Simulation summary

compound	space group	system	theory	remark	electronic density of states near the Fermi level (within about 0.4 eV) [states/eV per atom]
MoCu3Se4	P-43m	neutral Se vacancy, 32-atom simulation cell	r2SCAN meta-GGA	doubtful: the average over energy may be far from the value at the Fermi level itself, and can even change the other way	0.562